With GGA-PBEsol, we obtain for trigonal MgCd2Sb2 (P-3m1) (on the lattice of MgCd2As2) a density of states within about 0.2 eV of the Fermi level of 0.217 states/eV per atom.
With GGA-PBEsol, we obtain for tetragonal ScZrCoZn (P4mm) (+3% shear strain between [001] and [100]) a density of states within about 0.2 eV of the Fermi level of 0.837 states/eV per atom, a mean Fermi velocity of 2.533 10⁵ m/s, a spin polarisation near the Fermi level of -5.67 %, a largest spin moment on one atom of 0.644 μB, an energy relative to the unstrained cell of 2.297 meV/atom and a shear stress of 1.433 GPa.
With HSE, we obtain for WPtAgAl (F-43m) a density of states within about 0.2 eV of the Fermi level of 0.888 states/eV per atom and a mean Fermi velocity of 2.603 10⁵ m/s.
Calculations on A15 W with rMS-RPBEl yield a density of states within about 0.2 eV of the Fermi level of 0.298 states/eV per atom.
Calculations on BiCuO4 (Cmmm) with r²SCAN yield a density of states within about 0.2 eV of the Fermi level of 0.380 states/eV per atom.
With WC, we obtain for hexagonal Zr3IrCoNiAl3 (P-6) a density of states within about 0.2 eV of the Fermi level of 0.522 states/eV per atom.
Calculations on monoclinic La2AuCu (Pm) with GGA-PBEsol yield a density of states within about 0.2 eV of the Fermi level of 0.889 states/eV per atom, a mean Fermi velocity of 2.867 10⁵ m/s, a shear modulus (Hill average) of 12.16 GPa, a Young's modulus (Hill average) of 34.21 GPa, a Drude plasma energy (mean over directions) of 3.227 eV and a resistivity times mean free path, ρλ (mean over directions) of 17.64 10⁻¹⁶ Ω m².
With HSEsol, we obtain for tetragonal LaEuPo2 (P4/mmm) (+2.25% shear strain between [001] and [100]) a density of states within about 0.2 eV of the Fermi level of 0.324 states/eV per atom, a spin polarisation near the Fermi level of 3.32 %, a largest spin moment on one atom of 6.988 μB, an energy relative to the unstrained cell of 0.775 meV/atom and a shear stress of 0.305 GPa.